We ran GGA-PBE on RuCo3 (space group Pm-3m) and found that its c<sub>12</sub> is 162.3 GPa, its c<sub>44</sub> is 167.2 GPa, its highest spin moment of any atom is 1.030 μ_B, its polycrystalline Poisson's ratio ν (Hill average) is 0.261, its aggregate compressional wave velocity V<sub>P</sub> is 6.056 km s⁻¹ and its shear sound speed (polycrystalline) is 3.443 km s⁻¹.

When HgZnBiCl (space group P3m1) is calculated with LDA, the electronic density of states near the Fermi level (within about 0.2 eV) is 0.217 states/eV per atom and the average v<sub>F</sub> is 4.965 10⁵ m/s.